First-principles data

tetragonal RbPb2I5 in I4/mcm, no. 140, +2.25% biaxial strain in (110), no Poisson relaxation by DFT (PBEsol) → computed bandgap 1.88 eV
orthorhombic Ca2OF2 in Cmmm, no. 65, external pressure of 3 GPa by DFT (PBEsol) → computed bandgap 3.00 eV
rutile chromium dioxide in P42/mnm, no. 136, ε_[001] = +0.5%, uniaxial by PBEsol+U → computed bandgap 0.00 eV
LaFeO3 in R-3c by RPBE → computed bandgap 0.00 eV